Calculated properties

Compound; Symmetry; Theory; ΔH_f [eV atom⁻¹]
CaSc2Au3; No. 123; r2SCAN; -0.8
LiVO2F2; P21/c; r2SCAN; -2.8